HSE06 with spin–orbit coupling run on BaYZn₃GaO₇ [P6₃mc], p-type carriers finished: S at carrier concentration 1e+18 cm⁻³ and T = 900 K = 828 μV K⁻¹, S at carrier concentration 1e+19 cm⁻³ and T = 900 K = 630 μV K⁻¹, S at carrier concentration 1e+20 cm⁻³ and T = 900 K = 431 μV K⁻¹, S at carrier concentration 1e+21 cm⁻³ and T = 900 K = 232 μV K⁻¹
r2SCAN with spin–orbit coupling run on Mg₃WN₃ [Cmcm], p-type carriers (remark: The undoped crystal's own electrons and holes change the coefficient by 10 μV/K or more up to 10²⁰ per cm³ at 300 K, up to 10²⁰ at 600 K and up to 10²¹ at 900 K, and the second set's often at heavier doping and lower temperature too. Those values, of which some even have their sign reversed, hang on the overlap, and on giving electrons and holes the same relaxation time. r2SCAN can close a real gap) finished: S at carrier concentration 1e+18 cm⁻³ and T = 900 K = -5 μV K⁻¹, S at carrier concentration 1e+19 cm⁻³ and T = 900 K = -5 μV K⁻¹, S at carrier concentration 1e+20 cm⁻³ and T = 900 K = -4 μV K⁻¹, S at carrier concentration 1e+21 cm⁻³ and T = 900 K = -14 μV K⁻¹